Simulation summary

ZnInAlSe3S [P1] by DFT-PBEsol -> formation energy -0.72 eV per atom
RbCs4F5 [C2/m] by DFT-PBEsol -> formation energy -2.66 eV per atom
Ru5Cu3 [Amm2] by MACE-MPA-0 (machine-learned potential) -> formation energy 0.27 eV per atom
Sr2AuBiO6 [C2/m] by MACE-MPA-0+D3(BJ) (machine-learned potential) -> formation energy -1.79 eV per atom